DFT results

According to PET-OMat-S (machine-learned potential), AuSrAs [P6₃/mmc, No. 194] has a volume per atom of 25.5 Å³/atom.

At the HSE06+D3(BJ) level, C₂H₄N₂S₂ [P2₁/c, No. 14] (at 2 GPa) shows a computed E_gap of 3.21 eV.

At the HSE06 level, Mg₃S₂Te [Immm, No. 71] shows a computed direct band gap of 1.666 eV.

According to r2SCAN, BaAs2O6 [C2/c] (remark: doubtful) has a hole effective mass mh* harmonically averaged over directions of 2.043 m₀.